the (011) orthorhombic Pb₂UO₅ surface in Immm was studied in r²SCAN+rVV10, where its electron affinity (semilocal DFT) equals 3.93 eV and its semi-local DFT ionization potential (IP) equals 5.84 eV. orthorhombic VMoC in Pna2₁ was studied in r²SCAN, where its bulk modulus B0 equals 286 GPa. Sc3C2 in C2/m was studied in r²SCAN, where its D_calc equals 3.30 g/cm3, its ΔE vs. competing phases equals 41 meV per atom, its cohesive energy equals 6.04 eV/atom and its electronic density of states at the Fermi level N(EF) equals 0.08 per eV per atom. orthorhombic Zr₃Re₂OsSi₂B in Amm2 was studied in r²SCAN, where its theoretical band gap equals 0.00 eV. Within r²SCAN, ScNiAs in F-43m (elements: As and Ni) (remark: another defect is cheaper) is found to have an energy cost of the most favourable interchange of one arsenic atom and one nickel atom of 7.41 eV. Within r²SCANh, triclinic La₇NiThTa₇O₃₂ in P1 is found to have an atomic volume of 13.3 Å3/atom. Within r²SCAN, tetragonal Ba₄Sc₂Nb₁₀O₁₇F₂ in I4/mmm is found to have a D_calc of 6.41 g/cm3, a ΔE vs. competing phases of 50 meV per atom, a cohesive energy of 6.59 eV/atom and an electronic density of states at the Fermi level N(EF) of 0.19 per eV per atom. Within r²SCAN+rVV10, monoclinic NiRhBi₄ in P2/m is found to have a modulus of elasticity in shear of 33 GPa and an E-modulus of 88 GPa. tetragonal KBa₃Sr₄Ir₄Ta₄O₂₄ in P4̄2m was studied in r²SCAN, where its net spin moment equals 0.00 Bohr magnetons per atom. The (111) surface of Bi13O20 in P23 was studied in r²SCAN, where its surface energy equals 0.44 J/m^2. Nb7In2C6 in R-3m was studied in r²SCAN, where its bulk modulus B0 equals 213 GPa. the (001) monoclinic NdBi₁₅SbOSe₁₀ surface in Pm was studied in r²SCAN (remark: on the Se side of (001), O next to Nd, H to O), where its r²SCAN co-adsorption energy of adjacent H₂O fragments equals -0.81 eV. D022 VPt3 in I4/mmm was studied in r²SCAN, where its modulus of elasticity in shear equals 119 GPa and its E-modulus equals 309 GPa. AgTa7S14 in P63/m was studied in r²SCAN, where its theoretical band gap equals 0.00 eV. Within HSE, YAgHfSe4 in P4122 is found to have a formation energy of -1.48 eV/atom. Zr8CTe6 in C2/m (no spin) was studied in r²SCAN, where its theoretical band gap equals 0.00 eV. the (012) orthorhombic SrSmCuS₃ surface in Pnma was studied in r²SCAN, where its surface energy equals 0.69 J/m^2. orthorhombic Zr₃TiIn₄Si₆Te₂ in Amm2 was studied in r²SCAN, where its atomic volume equals 20.7 Å3/atom. Within r²SCAN, the (112) orthorhombic CsRb₂SeF surface in Pna2₁ is found to have a surface energy of 0.22 J/m^2. trigonal Mg₈Bi₇ in P3̄m1 was studied in r²SCAN+rVV10, where its D_calc equals 6.36 g/cm3, its ΔE vs. competing phases equals 69 meV per atom, its cohesive energy equals 2.36 eV/atom and its electronic density of states at the Fermi level N(EF) equals 0.40 per eV per atom. Ba3BeO4 in R-3c was studied in r²SCAN+rVV10, where its modulus of elasticity in shear equals 34 GPa and its E-modulus equals 88 GPa. monoclinic Ni₂₉Ir₂O₃₂ in Cm was studied in r²SCAN+U, where its net spin moment equals 0.03 Bohr magnetons per atom. Within r²SCAN, tetragonal MnRh₃Ga₄ in I4/mmm is found to have an atomic volume of 13.7 Å3/atom. tetragonal Fe₄Ni₅Al₁₀ in I4/m was studied in GGA-PBEsol, where its formation energy equals -0.53 eV/atom. Within r²SCAN, the neutral point defect v_Se in rhombohedral LiSrYbAlSbSe₂ in R3̄m is found to have a change in net magnetic moment per vacancy of 0.00 μB. Within the study of adsorption in BEEF-vdW (on RPBE's structures), the (001) tetragonal CsIr₂Ge₂ surface in I4/mmm (slab: large) is found to have a standard deviation of the hydrogen adsorption energy over the BEEF-vdW ensemble of 0.07 eV, a Bayesian error estimate for the CO adsorption energy (BEEF-vdW) of 0.24 eV and a standard deviation of E_ads(H) − E_ads(CO) over the BEEF-vdW ensemble of 0.19 eV. Within HSE, tetragonal NaLiBaGeO₄ in I4̄ is found to have a net spin moment of 0.00 Bohr magnetons per atom. Within HSE, monoclinic Ba₂LaTaO₆ in P2₁/c is found to have a theoretical band gap of 5.12 eV. Within r²SCAN, hexagonal CaZr₃₅ in P6̄m2 is found to have an atomic volume of 23.7 Å3/atom. monoclinic Ca₃AgAlAs₂Se₂ in P2₁/c was studied in HSE, where its theoretical band gap equals 1.80 eV. Within r²SCAN+U, the (100) surface of PbV2O7 in Pa-3 (on: cation) is found to have an adsorption energy for H₂O bound to a cationic metal or metalloid centre of -1.13 eV, an adsorption energy for NH₃ bound to a cationic metal or metalloid centre of -1.57 eV and a H₂O adsorption energy minus NH₃ adsorption energy on a metal/metalloid cation of 0.44 eV. Within r²SCAN, trigonal Na₂Mg₂Hf₄AgCdB₁₀ in P3m1 is found to have a weighted surface energy of the Wulff shape of 0.87 J/m^2, a Wulff area ratio A_{hkl}/A_total for the dominant form of 69 %, a flatness of the minimum-surface-energy crystal shape of 4.97, a Wulff shape elongation of 1 and a formation energy at a particle size of 5 nm of -0.510 eV/atom.